Simulation summary

According to r2SCAN meta-GGA, SrGa2P2 [P63/mmc, No. 194] (600 K) has a phonon frequency below which 50% of the heat is carried for a grain size of 100 nm of 87 1/cm and a phonon frequency below which 90% of the heat is carried for a grain size of 100 nm of 147 1/cm. According to HSE06 + SOC, electrons in C2H8NNaO6P2 [P-1] has a maximum PF/τ at room temperature of 3.7 ×10¹⁰ W/(m K² s), a maximum PF/τ at 600 K of 10 ×10¹⁰ W/(m K² s) and a maximum PF/τ at 900 K of 18 ×10¹⁰ W/(m K² s).